Simulation summary

compound	case	theory	remark	excess stress per surface in the direction of the 7.14 Å cell edge (positive values tensile) [N/m]	excess in-plane normal force per unit width per face perpendicular to the 7.14 Å cell edge (positive in tension) [N/m]	magnitude of the excess shear stress per face along the 7.14 Å cell edge [N/m]
vacuum-separated Hf0.5Zr0.5O2 (111) slab containing 5 cation planes and constructed from the non-centrosymmetric orthorhombic structure (space group Pca2_1)	c-axis polarization, alternating hafnium and zirconium planes, H2O uptake of 3 per 45 Å² per side	r²SCAN+rVV10	not checked against measurements; includes the effect of the field from its faces' net charge	-1.08	-0.17	0.35